{"compound": "reaction CO* → C* + O* on Al/Cu-terminated θ-CuAl2(101)", "method": "harmonic transition-state theory on optB88-vdW//rev-vdW-DF2", "remark": "the same calculation in rev-vdW-DF2 missed its lab check on barriers; the surface itself rearranges", "log10 of the reverse rate constant in s⁻¹ at 300 °C, per site at unit coverages": -6.0}
{"compound": "clean Ru(0001)", "system": "gain peak (mostly the umbrella of CH3 bonded to Si; the higher in wavenumber of 2 such) in the infrared difference spectrum (after less before, reacting groups only, field normal to the surface, 20 cm-1 line width) of the step SiMe3* → SiMe2* + Me* (earlier: SiMe3(NMe2) dissociates at its bond to NMe2), lateral cell size 1.0 nm²", "method": "r2SCAN+rVV10", "remark": "not checked against measurements; the product may have lower forms", "IR intensity gained per cell (single-line equivalent at equal height) [km/mol]": 3.2}
{"compound": "Si0.5Ge0.5(100)-(2×1), with one H on each dimer atom", "system": "band of the umbrella of CH3 bonded to N (mixed with the antisymmetric deformation of CH3 bonded to N; 7 modes per cell) at the reacting site after the step Si-H* + Hf(NMe2)4 → Si-Hf(NMe2)3* + HNMe2, 1.2 nm² cell", "method": "r2SCAN+rVV10", "remark": "not checked against measurements; one random arrangement of the alloy; the product may have lower forms", "infrared intensity I_⊥ (per cell, field perpendicular to the surface plane) [km/mol]": 7.2}
{"compound": "the gas-phase ligand exchange SiHF3 + SiH4 → SiH2F2 + SiH3F", "method": "transition-state theory with Eckart tunneling on PW6B95-D3(BJ)//ωB97X-D3(BJ)", "remark": "not checked against measurements", "log₁₀ of the rate coefficient in cm³ molecule⁻¹ s⁻¹ at 100 °C in the high-pressure limit": -36.5, "log₁₀ of the rate coefficient in cm³ molecule⁻¹ s⁻¹ at 200 °C in the high-pressure limit": -31.4, "log₁₀ of the rate coefficient in cm³ molecule⁻¹ s⁻¹ at 300 °C in the high-pressure limit": -28.1, "log₁₀ of the rate coefficient in cm³ molecule⁻¹ s⁻¹ at 400 °C in the high-pressure limit": -25.8}